Calculated properties

BaIn2Mg2Sr2 [R-3m]; PET-MAD-S 1.6 (machine-learned potential); elastic stiffness c44 16.86 GPa; ν (Hill average) 0.210; polycrystalline longitudinal sound velocity 3.349 km s⁻¹; shear sound speed (polycrystalline) 2.030 km s⁻¹; θ_D^el 202.9 K
CaGaGeRh2 [P4/nmm]; PET-OMAD-S (machine-learned potential); elastic stiffness c44 33.66 GPa; ν (Hill average) 0.374; polycrystalline longitudinal sound velocity 4.715 km s⁻¹; shear sound speed (polycrystalline) 2.112 km s⁻¹; θ_D^el 273.4 K
Zr6AuAg [I4/mmm]; PET-OMat-S (machine-learned potential); elastic stiffness c44 70.87 GPa; ν (Hill average) 0.326; polycrystalline longitudinal sound velocity 4.328 km s⁻¹; shear sound speed (polycrystalline) 2.201 km s⁻¹; θ_D^el 263.4 K
AgHg4Pd4 [I4/mmm]; MACE-MPA-0 (machine-learned potential); elastic stiffness c44 33.51 GPa; maximum zone-centre phonon frequency ω_max of the modelled cell 146.1 cm⁻¹; ν (Hill average) 0.378; polycrystalline longitudinal sound velocity 3.013 km s⁻¹; shear sound speed (polycrystalline) 1.335 km s⁻¹; θ_D^el 169.8 K
AgPS4Zn [I-4]; SevenNet-l3i5 (machine-learned potential); elastic stiffness c44 16.83 GPa; maximum zone-centre phonon frequency ω_max of the modelled cell 489.4 cm⁻¹; ν (Hill average) 0.345; polycrystalline longitudinal sound velocity 3.929 km s⁻¹; shear sound speed (polycrystalline) 1.911 km s⁻¹; θ_D^el 225.1 K
AgCu3Ti2 [P3m1]; MACE-MPA-0 (machine-learned potential); elastic stiffness c44 29.01 GPa; ν (Hill average) 0.417
Nb3N2 [R-3c]; PET-MAD-S 1.6 (machine-learned potential); elastic stiffness c44 139.7 GPa; ν (Hill average) 0.290; polycrystalline longitudinal sound velocity 6.769 km s⁻¹; shear sound speed (polycrystalline) 3.682 km s⁻¹; θ_D^el 526.9 K
Mn2Si2Sr [Fmmm]; SevenNet-l3i5 (machine-learned potential); elastic stiffness c44 54.50 GPa; ν (Hill average) 0.192; polycrystalline longitudinal sound velocity 5.170 km s⁻¹; shear sound speed (polycrystalline) 3.192 km s⁻¹; θ_D^el 401.6 K
Al2MoW4 [R-3m]; PET-OMat-S (machine-learned potential); elastic stiffness c44 55.49 GPa; maximum zone-centre phonon frequency ω_max of the modelled cell 311.9 cm⁻¹; energy relative to the composition-weighted average of Al2W5 and Al2Mo5 in their R-3m forms -19.57 meV/atom; ν (Hill average) 0.336; polycrystalline longitudinal sound velocity 4.885 km s⁻¹; shear sound speed (polycrystalline) 2.430 km s⁻¹
In2CrAlO6 [R3]; SevenNet-l3i5 (machine-learned potential); elastic stiffness c44 82.28 GPa; ν (Hill average) 0.291; polycrystalline longitudinal sound velocity 6.799 km s⁻¹; shear sound speed (polycrystalline) 3.693 km s⁻¹; θ_D^el 550.8 K
LiNaRb2Te2 [P-4m2]; r2SCAN meta-GGA; elastic stiffness c44 7.99 GPa; ν (Hill average) 0.279; polycrystalline longitudinal sound velocity 2.957 km s⁻¹; shear sound speed (polycrystalline) 1.639 km s⁻¹; θ_D^el 165.7 K
BaRuPtO6 [P312]; MACE-MPA-0 (machine-learned potential); elastic stiffness c44 26.10 GPa; ν (Hill average) 0.341; polycrystalline longitudinal sound velocity 4.526 km s⁻¹; shear sound speed (polycrystalline) 2.225 km s⁻¹; θ_D^el 296.0 K